Within PBE+D3(BJ), BiPSTe2 (R3m) is found to have an isotropic shear modulus μ (Hill approximation) of 24.99 GPa, a Young's modulus E in the Hill approximation of 62.64 GPa, a C11 of 89.44 GPa, a C12 of 30.32 GPa, a C13 of 27.46 GPa and a C33 of 48.96 GPa.